Calculated properties

When GeSiCSn [No. 160] is calculated with LDA, the mean density of states in a window of roughly ±0.2 eV centred on E<sub>F</sub> is 0.048 states/eV per atom.